DFT results

| compound | space group | case | functional | remark | result |
|---|---|---|---|---|---|
| MnP-type NiSi(100) slab | Pnma, no. 62 | slab thickness = 7.8 Å | vdW-DF-C09 | doubtful: it includes the strain energy of another functional's geometry | surface energy 2.69 J/m^2 |
| Pt2Sn3 | P63/mmc | - | PET-OMAD-S (machine-learned potential) | - | ΔE$_{f}$ -0.53 eV/atom |
| CsCl-type TlI(110) slab | Pm$\bar{3}$m, no. 221 | slab thickness = 14.9 Å | WC | doubtful: it includes the strain energy of another functional's geometry | surface energy 0.13 J/m^2 |
| PbSiO$_{3}$ | Pm$\bar{3}$m, no. 221 | $\mathrm{N_{O}}$ center, 1 out of 24 | PBE+D3(BJ) | doubtful: it includes the strain energy of another functional's geometry | substitutional energy 4.15 eV |